DFT results

| Compound | Space group | Functional | m_e* [m₀] |
|---|---|---|---|
| Cu2HgSnS2Se2 | Fmm2 | hybrid DFT (HSE06) | 0.09 |